Crystal  Symmetry  System  Method  Result
tetragonal Gd2Co3OsGe4  No. 115  -  PBE+U  net magnetic moment 1.33 μB/atom
GdPd3  Pm-3m  -0.8% biaxial strain in the (110) plane  PBEsol  density 11.80 g/cm³; mean distance to the nearest neighbour 2.858 Å; shortest distance from Pd to its first shell of neighbours 2.858 Å; longest distance from Pd to its first shell of neighbours 2.903 Å; strain normal to the (110) plane 0.744 %